{"formula": "B19 TiAu", "sg": "Pmma", "case": "+1.5% biaxial strain in the (001) plane, other dimensions held", "xc": "GGA-PBEsol", "remark": "doubtful: the average over energy may be far from the value at the Fermi level itself, and can even change the other way", "mean density of states in a window of roughly ±0.2 eV centred on E_F [states/eV per atom]": 1.021}
{"formula": "intermetallic TaAlCo₄", "sg": "#216", "xc": "HSE06 hybrid DFT", "mean density of states in a window of roughly ±0.2 eV centred on E_F [states/eV per atom]": 0.575}
{"formula": "Ti4InSnC2", "sg": "P-6m2", "xc": "AM05", "mean density of states in a window of roughly ±0.2 eV centred on E_F [states/eV per atom]": 0.376}
{"formula": "NbSnPtS6", "sg": "P3m1", "xc": "r2SCAN+D3(BJ)", "mean density of states in a window of roughly ±0.2 eV centred on E_F [states/eV per atom]": 0.257}
{"formula": "intermetallic CoPt₈", "sg": "#139", "case": "+1.5% biaxial strain in the (001) plane", "xc": "PBEsol+SOC", "mean density of states in a window of roughly ±0.2 eV centred on E_F [states/eV per atom]": 1.439, "maximum site-projected spin moment [μB]": 2.069, "largest single-atom μ_orb (magnitude) [μB]": 0.053}
{"formula": "intermetallic BaYPd₂Ga₂", "sg": "#164", "xc": "optB88-vdW", "mean density of states in a window of roughly ±0.2 eV centred on E_F [states/eV per atom]": 0.721}
{"formula": "intermetallic RuNi₂Cu", "sg": "#187", "case": "-0.75% uniaxial strain along [1-100]", "xc": "HSE06 hybrid DFT", "mean density of states in a window of roughly ±0.2 eV centred on E_F [states/eV per atom]": 0.622, "average Fermi velocity [10⁵ m/s]": 5.059}
{"formula": "intermetallic Pd₃In₂", "sg": "#164", "xc": "GGA-PBEsol", "mean density of states in a window of roughly ±0.2 eV centred on E_F [states/eV per atom]": 0.472, "Drude plasma energy ħω_p averaged over directions [eV]": 6.569, "in-plane Drude plasma frequency [eV]": 6.731, "bare c-axis plasma frequency ω_p,c [eV]": 6.232, "direction-averaged resistivity scaling figure of merit (ρ_0λ) [10⁻¹⁶ Ω m²]": 9.998, "in-plane ρ_0 × λ (⊥ c) [10⁻¹⁶ Ω m²]": 9.314}
{"formula": "In4BN2Sb3", "sg": "R3m", "xc": "HSE06 hybrid DFT", "remark": "doubtful", "mean density of states in a window of roughly ±0.2 eV centred on E_F [states/eV per atom]": 0.268}
{"formula": "BaPt3Ga2", "sg": "P6/mmm", "xc": "HSEsol", "remark": "doubtful", "mean density of states in a window of roughly ±0.2 eV centred on E_F [states/eV per atom]": 0.301}
{"formula": "TaIrGe (tantalum iridium germanide)", "sg": "#187", "xc": "optB88-vdW", "mean density of states in a window of roughly ±0.2 eV centred on E_F [states/eV per atom]": 0.279}
{"formula": "intermetallic Be₄ZrTi", "sg": "#71", "case": "+1% biaxial strain in the (001) plane, other dimensions held", "xc": "HSE06 hybrid DFT", "mean density of states in a window of roughly ±0.2 eV centred on E_F [states/eV per atom]": 0.385, "strain energy E_s [meV per atom]": 2.479, "average in-plane normal stress (+ tensile, − compressive) [GPa]": 3.123}
{"formula": "intermetallic PtAg₂Cu₃", "sg": "#10", "xc": "GGA-PBEsol", "mean density of states in a window of roughly ±0.2 eV centred on E_F [states/eV per atom]": 0.319, "G_H [GPa]": 51.85, "E_VRH [GPa]": 140.8, "ν (Hill average)": 0.358, "longitudinal sound velocity v_l (polycrystalline) [km s⁻¹]": 4.396, "aggregate shear-wave velocity V_S [km s⁻¹]": 2.068}
{"formula": "intermetallic NbTi₂Mo₃", "sg": "#38", "xc": "DFT-LDA", "mean density of states in a window of roughly ±0.2 eV centred on E_F [states/eV per atom]": 1.241}
{"formula": "NiCuGa2", "sg": "I-4m2", "xc": "SCAN+rVV10", "mean density of states in a window of roughly ±0.2 eV centred on E_F [states/eV per atom]": 0.309, "average Fermi velocity [10⁵ m/s]": 7.279}
{"formula": "LaScAuSi₂ (lanthanum scandium gold silicide)", "sg": "#119", "xc": "LAK", "mean density of states in a window of roughly ±0.2 eV centred on E_F [states/eV per atom]": 0.480}
{"formula": "Ca₃MgO (calcium magnesium oxide)", "sg": "#221", "case": "on the lattice of Ba3MgO", "xc": "MS0", "mean density of states in a window of roughly ±0.2 eV centred on E_F [states/eV per atom]": 0.458}
{"formula": "Pt3Ge", "sg": "Pm-3m", "case": "on the lattice of Ni3Ge", "xc": "r2SCAN meta-GGA", "mean density of states in a window of roughly ±0.2 eV centred on E_F [states/eV per atom]": 0.256, "average Fermi velocity [10⁵ m/s]": 5.089}
{"formula": "TiTaPtAl3", "sg": "Amm2", "xc": "vdW-DF3-opt1", "mean density of states in a window of roughly ±0.2 eV centred on E_F [states/eV per atom]": 0.467}
{"formula": "WVSe₃Te", "sg": "#156", "xc": "r2SCAN+D3(BJ)+SOC", "mean density of states in a window of roughly ±0.2 eV centred on E_F [states/eV per atom]": 0.082, "maximum site-projected spin moment [μB]": 1.074, "largest single-atom μ_orb (magnitude) [μB]": 0.010}
{"formula": "ScCuSi (scandium copper silicide)", "sg": "#194", "case": "+1.6% biaxial strain in the (0001) plane, other dimensions held", "xc": "DFT-LDA", "mean density of states in a window of roughly ±0.2 eV centred on E_F [states/eV per atom]": 0.481, "strain energy E_s [meV per atom]": 8.268, "average in-plane normal stress (+ tensile, − compressive) [GPa]": 5.390}
{"formula": "intermetallic Ti₂ZrMo₂", "sg": "#166", "xc": "r2SCAN+SOC", "mean density of states in a window of roughly ±0.2 eV centred on E_F [states/eV per atom]": 1.149}
{"formula": "intermetallic Hf₄PdCu", "sg": "#123", "xc": "r2SCAN meta-GGA", "mean density of states in a window of roughly ±0.2 eV centred on E_F [states/eV per atom]": 0.624, "Drude plasma energy ħω_p averaged over directions [eV]": 3.598, "in-plane Drude plasma frequency [eV]": 4.002, "bare c-axis plasma frequency ω_p,c [eV]": 2.610, "direction-averaged resistivity scaling figure of merit (ρ_0λ) [10⁻¹⁶ Ω m²]": 18.42, "in-plane ρ_0 × λ (⊥ c) [10⁻¹⁶ Ω m²]": 14.65}
{"formula": "Mg2Hf2Zr", "sg": "I4/mmm", "xc": "HSE06 hybrid DFT", "mean density of states in a window of roughly ±0.2 eV centred on E_F [states/eV per atom]": 0.625}